Compound	Space group	Case	Functional	Remark	Result
CsRu2As2	I4/mmm	r2SCAN structure	r2SCAN+SOC	-	Sharvin conductance per unit area through the (001) plane 0.128 ×10¹⁵ S/m²; Sharvin conductance per unit area through the (100) plane 0.399 ×10¹⁵ S/m²; Sharvin conductance per unit area through the (110) plane 0.405 ×10¹⁵ S/m²; Sharvin conductance per unit area through the (101) plane 0.392 ×10¹⁵ S/m²; Sharvin conductance per unit area through the (111) plane 0.402 ×10¹⁵ S/m²
a-InGaZnO4 (cooling rate 270 K/ps)	-	Ga atom (bonded to 4 O; 3.54 Å from the defect) at an O vacancy holding one H (charge -1; as H on metal; the missing O was bonded to 2 In and 1 Ga; nearest metals Ga at 1.6 Å, In at 2.1 Å, In at 2.7 Å, Ga at 3.5 Å and Ga at 3.6 Å)	r²SCAN	such values missed their lab check; a learned potential made the glass; it may ionize in a larger cell; metals trap two of the electrons, and in HSE06 such forms are almost never as stable as charge +1; the sign means little, as η is near 1	⁷¹Ga quadrupolar coupling constant C_Q 15.2 MHz; η (EFG) 0.97
elemental iron	Im-3m, No. 229	C hopping between interstitial positions, ferromagnetic phase	r2SCAN on rescaled RPBE geometries	the same calculation in RPBE missed its lab check on diffusivities; this functional tends to overestimate metals' moments	3D migration energy barrier E_m without zero-point correction 1.01 eV; E_m for 3D diffusion (incl. RPBE ZPE) 0.98 eV
ScCl	R-3m	-	RPBE//rev-vdW-DF2	open d shells are described poorly without a U; only collinear orders in a small cell were searched	total magnetization per formula unit 0.75 Bohr magnetons; maximum on-site magnetic moment 0.77 Bohr magnetons
pristine Ir(111)	-	surface Ir atom (bonded to 9 Ir, and to N of the adsorbate; 0.2 Å above the adsorbate-free surface's top heavy atom) beside intact adsorbed NF3, adsorbate coverage of 0.98 per nm²	r2SCAN ΔSCF on r2SCAN+rVV10 geometries	its lab check passed, but had no case like this; at best metastable, as a reacted form is lower	BE(Ir 4f7/2) relative to the Fermi edge with single-line experimental calibration 60.79 eV; binding energy offset of the iridium 4f7/2 photoemission peak from the substrate's own peak -0.02 eV; initial-state component of the Ir 4f7/2 binding energy shift with respect to the substrate line -0.15 eV; final-state contribution to the Ir 4f7/2 core-level shift relative to the substrate peak 0.13 eV
amorphous Ga-Zn-O with Ga:Zn = 2:1	-	Ga atom (bonded to 5 O; to 4 O without the defect; 3.07 Å from the defect) at an O vacancy holding one H (charge +1; as H on metal; the missing O was bonded to 2 Ga and 1 Zn; nearest metals Ga at 1.8 Å, Zn at 2.0 Å, Ga at 2.5 Å, Zn at 3.1 Å and Ga at 3.3 Å)	r²SCAN	such values missed their lab check; a learned potential made the glass	⁷¹Ga quadrupolar coupling constant C_Q 13.7 MHz; η (EFG) 0.69
fluorinated α-Al2O3(0001), with 5.1 terminal F and 5.1 bridging F per nm²	-	-	r2SCAN ΔSCF on r2SCAN+rVV10 geometries	its lab check passed, but had no case like this	vacuum-referenced O 1s XPS binding energy of the interior component at a depth of roughly 6 Å (calibrated to a single measured peak) 539.51 eV
MoF6 adsorbed on Si-terminated t-MoSi2(112)	-	-	optB88-vdW//rev-vdW-DF2	the same calculation in rev-vdW-DF2 missed its lab check	chemisorption or physisorption energy (negative if bound) -2.69 eV; formation energy referenced to solid Mo and gas-phase HF and H2 -4.56 eV
Nb5Ge3B	P63/mcm	r2SCAN structure	r2SCAN+SOC + Boltzmann transport with a constant mean free path	the same calculation in r2SCAN missed its lab check	apparent charge-carrier density from the modulus of the mean Hall constant at 295 K 22.4 ×10²² cm⁻³; Hall mobility at 295 K divided by the mean free path in nm 0.167 cm²/(V s)
bare Mo(110) surface	-	band of the antisymmetric C-H stretch of CH2 bonded to C and S (mixed with the antisymmetric C-H stretch of CH3 bonded to C; one mode per cell) at the reacting site after the step EtSH → SEt* + H* (EtSH dissociates at a bond to H), cell covering 1.1 square nanometres	r2SCAN+rVV10	such values missed their lab check in r2SCAN+rVV10; the product may have lower forms	harmonic wavenumber 3113 cm⁻¹; anharmonic frequency (Morse estimate) 2983 cm⁻¹; harmonic frequency ω of the deuterated analog (D for H) 2310 cm⁻¹
amorphous In-Zn-O with In:Zn = 5:1	-	O atom (bonded to 3 In and 1 Zn; 3.10 Å from the defect) at interstitial H (charge -1; as H on metal; nearest metals Zn at 1.6 Å, In at 1.9 Å, In at 2.9 Å, Zn at 3.1 Å and In at 3.5 Å)	r²SCAN	not checked against measurements; a learned potential made the glass; usually not the lowest form at this charge; without the cell's charged background, about 0.2 eV higher per unit of positive charge; with the core hole its sign may differ	O 1s binding energy shift in the initial-state approximation, relative to the O mean in the pristine film 0.35 eV; ΔE_B(O 1s, initial state) with respect to the same site in the defect-free cell 0.24 eV
amorphous In-Ga-O with In:Ga = 1:1	-	O atom (bonded to 2 In and 1 Ga at 1.82 to 2.16 Å), quenched structure 4, no defects	r2SCAN with semicore states	such values missed their lab check; a learned potential made the glass	¹⁷O NMR quadrupolar coupling parameter C_Q 5.51 MHz
non-crystalline In–Ga–Zn oxide with [In]:[Ga]:[Zn] = 4:2:3	-	O atom (bonded to 1 In and 3 Zn; 3.61 Å from the defect) at an O vacancy (charge 0; the missing O was bonded to 1 In, 1 Ga and 1 Zn; nearest metals Ga at 1.6 Å, Zn at 1.7 Å, In at 2.3 Å, In at 3.0 Å and Zn at 3.1 Å)	r²SCAN	not checked against measurements; a learned potential made the glass; with the core hole its sign may differ	O 1s binding energy shift in the initial-state approximation, relative to the O mean in the pristine film -0.12 eV; ΔE_B(O 1s, initial state) with respect to the same site in the defect-free cell -0.11 eV
monolayer of GeSe isostructural with SnS	-	with +4% strain applied along armchair at constant zigzag lattice parameter, initialized polar and then relaxed	r2SCAN+rVV10	not checked against measurements	in-plane lattice constant along armchair 4.800 Å; in-plane lattice constant along zigzag 3.772 Å; thickness measured from the bottom atomic plane to the top atomic plane 2.60 Å; metal off-centring along the armchair axis 0.672 Å; 2D polarisation P_∥ parallel to the layer 509 pC/m; effective charge from the dipole moment per metal atom divided by its polar displacement 4.3 e
lead zirconate titanate 50/50	R3m, No. 160	Ge replacing Ti, chemical potentials referenced to the elemental phases	HSE	a hybrid suits this metal reservoir poorly; not checked against measurements	defect formation energy with E_F halfway between the VBM and CBM 4.97 eV; equilibrium charge state for a mid-gap Fermi level 0.00 e; energy of formation for net charge 0 with the electron chemical potential at the VBM 4.97 eV
ideal flat Al-terminated Al3Ir(0001) surface of the P63/mmc phase, free of adsorbates	-	cut with its top layer 1.32 Å above the next (Al/Ir) layer, primitive surface cell	r²SCAN	not checked against measurements	fraction of electrons reflected into a different band 0.01
Mo3B2	P4/mbm	r2SCAN structure	r2SCAN+SOC	-	(ρ₀λ)_a, constant mean free path 8.42 ×10⁻¹⁶ Ω m²; ρλ along the c axis at constant λ 10.6 ×10⁻¹⁶ Ω m²; ρλ product (constant mean free path, from the direction-averaged conductivity) 9.03 ×10⁻¹⁶ Ω m²
NiPr2⁻ formation from HfCl3(NiPr2) by gas-phase DEA with loss of neutral HfCl3	-	-	PBE0-D3(BJ)//ωB97X-D3(BJ)	not checked against measurements	thermochemical onset at 0 K 3.57 eV
vacuum-separated ZrO2 (101) slab containing 8 cation planes and constructed from the non-centrosymmetric orthorhombic structure (space group Pca2_1)	-	polarization along c, 1 NH2⁻ adsorbed on the positive surface and 1 H⁺ on the negative surface per 37 Å² cell	r2SCAN+rVV10	not checked against measurements	average Bader charge per cation in cation layer 1 from the P+ surface 2.60 e; average Bader charge per cation in cation layer 2 from the P+ surface 2.65 e; average Bader charge per cation in cation layer 3 from the P+ surface 2.68 e; average Bader charge per cation in cation layer 4 from the P+ surface 2.68 e; average Bader charge per cation in cation layer 5 from the P+ surface 2.68 e; average Bader charge per cation in cation layer 6 from the P+ surface 2.68 e
zirconium–rhodium neutral-atom pair in isolation	-	vs. E_cm, classical scattering on the repulsive part of V(r), lowest state found	scalar-relativistic r2SCAN	not checked against measurements	diffusion cross-section Q⁽¹⁾ at E = 100 eV 4.42 Å²; diffusion cross-section Q⁽¹⁾ at E = 300 eV 2.98 Å²; diffusion cross-section Q⁽¹⁾ at E = 1000 eV 1.75 Å²; diffusion cross-section Q⁽¹⁾ at E = 3000 eV 0.928 Å²
substitutional Mg impurity at a lattice site 4.4 Å beneath the (110) surface of W	-	-	RPBE on rescaled rev-vdW-DF2 geometries	the same calculation in rev-vdW-DF2 missed its lab check on pure metals	E_f(Mg_W) with respect to solid Mg and W 1.23 eV
amorphous MoO3 slab with a surface OH density of 4.1 per nm², modeling the native oxide on molybdenum	-	reaction [C4H9O3P]H* + MoO2Cl2 → [C4H9O3P]MoO2Cl* + HCl at a full inhibitor layer of butylphosphonic acid (bound by BuPO3H2 + OH* → PC4H10O3* + H2O; 3.4 per nm²), less one molecule per cell,, cell footprint 1.46 nm²	r2SCAN+rVV10	not checked against measurements; a structure isn't fully relaxed; from a constrained structure, not a true saddle; one patch of a glass that a learned potential made; the reference layer relaxed to a lower form	TS energy relative to separated reactants -0.03 eV; transition-state energy relative to the adsorbed state 0.65 eV
the gas-phase dissociative electron attachment e⁻ + HfCpCl → HfCl + Cp⁻	-	-	PBE0-D3(BJ)//ωB97X-D3(BJ)	not checked against measurements; a ground state's spin is unsure	thermochemical onset at 0 K 2.96 eV
dissociation of TaCl4I into TaCl4 and I in the gas phase	-	-	ωB97M-V//ωB97X-D3(BJ)	not checked against measurements; includes a large, rough spin-orbit shift	BDE(0 K) 1.93 eV